Calculated properties

1. Cr(110) on NiGe(111) (MnP structure): r2SCAN+rVV10 work of separation 3.52 J/m², work of adhesion (at most twice the metal's surface energy) 3.52 J/m², contact angle 83 degrees, spacing 2.01 Å
2. monoclinic MoTe2(001)/tetragonal TaAs(101) interface: r2SCAN+rVV10 work of separation 0.90 J/m², shortest distance across 2.77 Å, contact potential -0.04 eV
3. crystalline TaV on a HfO2 substrate, with 4.5 O/nm² at the interface: r²SCAN (remark: a learned potential made the glass; this method failed its lab check) effective work function 3.877 eV
4. 2D heterostructure MoxW1−xSe2 (x = 0.75)/WSTe: r2SCAN+rVV10 with HSE06 band edges (remark: this method failed a lab check: barrier for holes) hole barrier from the lower sheet into the upper 0.824 eV
5. Bi2Se3 monolayer on a Ru(11-20) electrode: r2SCAN+rVV10 (remark: the sheet didn't stay whole) unrelaxed work of separation 4.838 J/m², spacing 1.383 Å, work function of the contact 4.475 eV, change of vacuum level on adding the sheet 0.588 eV
6. YRh2 contact on AlN(000-1): r²SCAN interface energy 1.62 J/m²
7. double-layer MgB2Se6: r2SCAN+rVV10 normal stiffness 47.8 GPa/nm, shear stiffness 8.1 GPa/nm, gap between the layers' outermost nuclei 2.422 Å
8. crystalline CrRu on an Al2O3 substrate, with 7 O/nm² at the interface: r2SCAN with HSE06 band edges (remark: a learned potential made the glass; doubtful) hole barrier 3.241 eV
9. rhombohedral GeTe(11-20)/tetragonal PbClF(001): r2SCAN+rVV10 with HSE06 band edges valence offset (film less substrate) 3.44 eV
10. ErAs(001)//GaAs(001) interface (As-terminated), Zn_Ga substitutional, 2D concentration of 1.56×10¹⁴ atoms per cm²: r²SCAN (remark: an idealized interface; this method failed its lab check on Si and Ge) energy relative to the main interface site (in place of Ga, in the interior of GaAs) 0.06 eV, energy relative to the main interface site (in place of Ga, in the sixth atomic layer of GaAs) 0.08 eV, energy relative to the main interface site (in place of Ga, in the fourth atomic layer of GaAs) 0.00 eV, energy relative to the main interface site (in place of Ga, in the second atomic layer of GaAs) 0.10 eV
11. GaSe(0001) (P-6m2)/orthorhombic SiS2(100) interface: r2SCAN+rVV10 work of separation 0.12 J/m², shortest distance across 3.60 Å, interface dipole 0.06 eV
12. junction between In0.375Al0.25Ga0.375As and In0.8125Al0.1875As0.3125P0.6875 on In0.4375Ga0.5625As(110): HSE06+SOC electron barrier from the first layer into the second 0.140 eV, hole barrier from the first layer into the second 0.241 eV, calculated first layer's gap 1.075 eV, calculated second layer's gap 1.455 eV
13. Ag(001) on Y2Si2O7(110) (thortveitite structure): r2SCAN+rVV10 spacing 2.34 Å
14. tetragonal CuBSe2(101)/orthorhombic GeSe(100): r2SCAN+rVV10 with HSE06 band edges valence offset (film less substrate) 0.16 eV, conduction offset (film less substrate) 1.17 eV
15. cubic LaP(100)/hexagonal AlN(10-10): r2SCAN+rVV10 with HSE06 band edges valence offset (film less substrate) 2.25 eV, conduction offset (film less substrate) -3.32 eV
16. Pr0.5Si0.5O1.07N0.46 deposited on GaN: r2SCAN with hybrid band edges (remark: a learned potential made the glass; this method failed a lab check: barrier for electrons; 4f levels left out) electron barrier 1.911 eV
17. Cmcm InPO4(010) on Fm-3m CaO(100): r2SCAN+rVV10 work of separation 0.53 J/m², shortest distance across 2.34 Å, interface dipole 0.88 eV
18. tetragonal ZnGa2Te4(100)/tetragonal ThOSe(001): r2SCAN+rVV10 with HSE06 band edges valence offset (film less substrate) 0.05 eV, conduction offset (film less substrate) 0.28 eV
19. cubic LaSn3(111)/hexagonal ZrTe(11-20) interface: r2SCAN+rVV10 work of separation 1.23 J/m², shortest distance across 2.90 Å, contact potential 0.10 eV
20. junction between β-(AlxGa1−x)2O3 (x = 0.625) and β-Al1.5In0.25Ga0.25O3 on β-Al1.25Ga0.75O3(010): a dielectric-dependent hybrid+SOC electron barrier from the first layer into the second -0.416 eV, calculated first layer's gap 6.737 eV, calculated second layer's gap 6.444 eV
21. Sr(111) on a Ta-terminated TaB2(0001) (aluminium diboride structure) substrate: r2SCAN+rVV10 (remark: this method failed its lab check) work of separation 2.10 J/m², work of adhesion (at most twice the metal's surface energy) 0.86 J/m², contact angle 0 degrees
22. La contact on CdTe(110): r²SCAN interface energy -3.34 J/m²
23. tetragonal Pt2Si(101)/cubic Au(100) interface: r2SCAN+rVV10 work of separation 2.25 J/m², shortest distance across 2.57 Å, contact potential -0.11 eV
24. BeTe [F-43m]: dielectric-dependent hybrid r2SCAN calculated band gap with spin-orbit coupling 2.75 eV [experimental value: band gap 2.8 eV (indirect)]
25. bilayer MoNCl3: r2SCAN+rVV10 (remark: this method failed a lab check: normal stiffness) normal stiffness 34.6 GPa/nm
26. largely disordered LaPt on an Al2O3 substrate, with 4.5 O/nm² at the interface: r²SCAN (remark: a learned potential made the glass) work function of the parted electrode 2.848 eV
27. Y in place of Ti at the interface of C49-TiSi2(021) on Si(110), 1.19×10¹⁴ per cm²: r²SCAN (remark: the contact is strongly strained; an idealized interface; this method failed its lab check) energy relative to the main interface site (in place of Si, in the interior of Si) 4.81 eV, energy relative to the main interface site (in place of Ti, in the third atomic layer of C49-TiSi2) 0.00 eV, energy relative to the main interface site (in place of Ti, in the interior of C49-TiSi2) 1.80 eV
28. TiSi2(001) (Fddd) contact to tetragonal BaCu2O2(001): r2SCAN+rVV10 with HSE06 band edges (remark: this method failed a lab check: a barrier's change between two metals on one substrate) electron barrier 0.13 eV, hole barrier 2.45 eV
29. P21 HfZrO4(102) on Fm-3m Au(111): r2SCAN+rVV10 (remark: this method missed its lab check) static permittivity of the film along the normal 21.2
30. cubic TaN(100) contact to tetragonal SnF4(001): r2SCAN+rVV10 with HSE06 band edges (remark: this method failed a lab check: a barrier's change between two metals on one substrate) electron barrier -0.03 eV, hole barrier 5.58 eV
31. cubic Ta(111)/monoclinic In6S7(001) interface: r2SCAN+rVV10 shortest distance across 2.39 Å, interface dipole -0.97 eV
32. tetragonal Si3Ge(112) [diamond structure (110)]/monoclinic GdTaO4(001) interface: r2SCAN+rVV10 work of separation 1.17 J/m², shortest distance across 1.71 Å, interface dipole 0.85 eV